Q: What does r2SCAN+rVV10//rev-vdW-DF2 give for the reaction HCOOH* → CHOH* + O* on Ru(0001) precovered with 1.9 (Cp) per nm² (1.59 nm² cell) (remark: the same calculation in rev-vdW-DF2 missed its lab check on clean surfaces' barriers; the clean surface's cell may differ in width)?
A: The E<sub>TS</sub>(covered) − E<sub>TS</sub>(clean), both relative to the gas phase is 0.24 eV.